Calculated properties

WVS₃Se in Imm2; DFT-r2SCAN; density of states within about 0.4 eV of the Fermi energy: 0.134 states/eV per atom; electron spin polarization in an energy window around EF: -54.01 %; largest local magnetic moment (spin contribution): 1.010 μ_B
TiCoGe2 in P4/nmm, (100) surface, 3.7 Å film; r2SCAN+rVV10; surface energy: 1.59 J/m2